First-principles data

1. monoclinic Mn3Ir in #11: r2SCAN states at the Fermi level 0.54 per eV per atom
2. Sc5In4 in P63/mcm: r2SCAN states at the Fermi level 0.68 per eV per atom